DFT results

ordered Hg0.5Cd0.5Te (Cm) by HSE06+SOC => ni(300 K) 2.5e+14 per cm³, ni(600 K) 7e+16 per cm³, ni(900 K) 6.2e+17 per cm³
AgCu2F8Sn (C2/m) by r²SCAN => calculated E_gap with SO coupling 0.00 eV